Calculated properties

* diamond-cubic Ge (space group Fd-3m), interstitial H next to interstitial H, at the measured lattice, charge 0, Cs symmetry, local vibrational mode: the 3rd highest of 4, mainly a rattling of the whole H2 molecule: RPBE (remark: the cell may be too small) harmonic wavenumber (64-site cell, one k-point) 699 cm-1
* rock-salt YP (space group Fm-3m), r2SCAN structure: DFT-PBEsol ballistic conductance per area (across the (001) plane) 0.118 ×10¹⁵ S/m², ballistic conductance per area (across the (110) plane) 0.121 ×10¹⁵ S/m², ballistic conductance per area (across the (111) plane) 0.124 ×10¹⁵ S/m²
* a-HfO<sub>2</sub> with a surface OH coverage of 6.7 per nm², HfCl4 adsorbed on a full inhibitor layer of acetic acid (bound by AcOH + OH* → C2H3O2* + H2O; 6.7 per nm²), less one molecule per cell,, 1.19 nm² cell: transition-state theory on optB88-vdW//r2SCAN+rVV10 (remark: not checked against measurements; one patch of a glass that a learned potential made; with estimated vibrations) Arrhenius activation energy of molecular desorption (250 °C) 1.64 eV, log10 of the rate constant of molecular desorption in s⁻¹ (150 °C) -1.3, log10 of the rate constant of molecular desorption in s⁻¹ (250 °C) 2.4, log10 of the rate constant of molecular desorption in s⁻¹ (350 °C) 4.9
* the aqueous reaction H3PO4 + GeCl(OH)2(OGeH3) → P(O)(OH)2(OGeCl(OH)2) + GeH3(OH), undissociated molecules at 1 mol/L in pure water, no explicit solvent: r2SCAN-D4/SMD//B3LYP-D4 (remark: checked against only a few measurements) Gibbs energy of reaction at 25 °C 9.5 kJ/mol
* a free-standing (100) film of 6 cation layers cut from rock salt (Fm-3m) AlN, bare: r2SCAN+rVV10 (remark: not checked against measurements) mean cation Bader charge in cation layer 1 (counted from the surface, mean of both faces) 2.44 e, mean cation Bader charge in cation layer 2 (counted from the surface, mean of both faces) 2.47 e, mean cation Bader charge in cation layer 3 (counted from the surface, mean of both faces) 2.47 e
* zincblende CSi, Al<sub>Si</sub>–B<sub>Si</sub> center, 3C polytype, charge 0, Cs symmetry: DFT-r2SCAN mean distance from B to 3 C neighbours (for the defect's B) 1.652 Å, net spin moment 0 μB
* Hf<sub>0.5</sub>Zr<sub>0.5</sub>O<sub>2</sub> (polar orthorhombic Pca2₁) doped with La on 6.25% of the cation sublattice and charge-balanced by vacancies on 1.56% of O sites, (111) film at +2% biaxial strain, one quasi-random Hf15Zr15La2O63 cell, uniform polarization reversal through the tetragonal structure: DFT-r2SCAN (remark: the same calculation in r2SCAN+rVV10 missed its lab check; the tetragonal structure is distorted; real films switch at far lower fields) intrinsic coercive field from the path's steepest slope (forward) 20.5 MV/cm, intrinsic coercive field from the path's steepest slope (backward) 4.8 MV/cm
* tetragonal (P42/nmc) HfO<sub>2</sub> co-doped with 3.12 at.% In and 3.12 at.% Nb (cation basis), stress-free, one quasi-random Hf30InNbO64 cell: r2SCAN+rVV10 (remark: not checked against measurements) shortest edge of the pseudocubic cell 5.048 Å, middle edge of the pseudocubic cell 5.050 Å, longest edge of the pseudocubic cell 5.188 Å
* pristine Cu(111), reaction Ru(dmbd)(CO)3 → Ru(dmbd)(CO)2* + CO* (Ru(dmbd)(CO)3 = tricarbonyl(2,3-dimethylbutadiene)ruthenium) at a full inhibitor layer of 3-hexyne (bound by hexyne → C6H9* + ½ H2; 2.7 per nm²), 1.48 nm² cell, gas at 10 Pa: transition-state theory on rev-vdW-DF2//r2SCAN+rVV10 (remark: not checked against measurements; the product can fall back, so it assumes a further step that takes 1 s; with estimated vibrations) log10 of the net rate per site in s⁻¹, ignoring competing reactions (150 °C) -22.6, log10 of the net rate per site in s⁻¹, ignoring competing reactions (250 °C) -21.4, log10 of the net rate per site in s⁻¹, ignoring competing reactions (350 °C) -20.6
* 2,2,6,6-tetramethyl-3,5-heptanedione (enol) adsorbed on bare Ru(0001), coverage 0.63 per nm², intact: r2SCAN+rVV10 net Bader charge on the adsorbate -0.77 e, work function change on adsorption -1.05 eV
* reaction AlH3(N(CH3)3)* → AlH3* + N(CH3)3* on Al/Sc-terminated Al3Sc(111) precovered with 10.3 Sc per nm², 1.16 nm² cell: harmonic transition-state theory on rev-vdW-DF2 (remark: this method missed its lab check on clean surfaces' barriers; it may split as it lands; may be too fast, as any rise to the separated fragments isn't counted; further bonds break past the saddle) log10 of the forward rate constant in s⁻¹ (200 °C) 8.7, log10 of the forward rate constant in s⁻¹ (300 °C) 9.6, log10 of the forward rate constant in s⁻¹ (400 °C) 10.3
* low-density amorphous InGaZnO<sub>4</sub> (4.75 g/cm³), O atom (neighbours Ga at 1.87 Å (which has 4 O), In at 2.09 Å (5 O), In at 2.21 Å (5 O), In at 2.54 Å (4 O); 2.4 Å from the defect) at an O vacancy (charge 0; the missing O was bonded to 2 In and 1 Ga; nearest metals Ga at 1.9 Å, In at 1.9 Å, In at 2.4 Å, Zn at 3.3 Å and Zn at 3.4 Å): HSE06 on r2SCAN geometries (remark: such values missed their lab check; a learned potential made the glass; the structure isn't a minimum in HSE06) quadrupole coupling C_Q of ¹⁷O 3.85 MHz, field-gradient asymmetry η 0.30
* Si(110) surface with all other sites capped by H, band of the rock of CH3 bonded to Si (mixed with the wag of SiH2 bonded to C and Si; the higher in wavenumber of 2 such; 2 modes per cell) at the reacting site after the step SiH3CH3(g) → SiH2CH3* + H* (at two bonded surface atoms (bare Si and bare Si)), 1.3 nm² cell: rev-vdW-DF2 (remark: not checked against measurements; the product may have lower forms) infrared intensity (per cell, field normal to the surface) 94 km/mol
* gaseous YCl3(CO)⁻, doublet, anion of: carbonyltrichloroyttrium: ωB97X-D3(BJ) shortest Y-Cl distance (center to ligand) 2.505 Å, longest Y-Cl distance (center to ligand) 2.518 Å, Y-C distance 2.354 Å, smallest C-Y-Cl angle 105 degrees, largest C-Y-Cl angle 111 degrees, smallest Cl-Y-Cl angle 108 degrees
* gaseous SiMe, name: methylsilicon: binary-encounter-Bethe (BEB) theory on Hartree-Fock orbitals with an ωB97M-V threshold (remark: not checked against measurements) electron-impact ionization rate coefficient (Maxwellian electrons, kT = 2 eV) 1e-15 m³/s, electron-impact ionization rate coefficient (Maxwellian electrons, kT = 3 eV) 4.7e-15 m³/s, electron-impact ionization rate coefficient (Maxwellian electrons, kT = 5 eV) 1.9e-14 m³/s, electron-impact ionization rate coefficient (Maxwellian electrons, kT = 10 eV) 7.2e-14 m³/s
* bare W(110), reaction MoCl5 → MoCl4* + Cl* at a full inhibitor layer of pentanenitrile (bound by BuCN → C5H8N* + ½ H2; 2.7 per nm²), 1.48 nm² cell: r2SCAN+rVV10 (remark: an unconfirmed saddle; the inhibitors move aside, over an unknown barrier) reacting Mo-Cl distance at the transition state 3.10 Å, reacting Mo-W distance at the transition state 2.97 Å, reacting Cl-W distance at the transition state 2.58 Å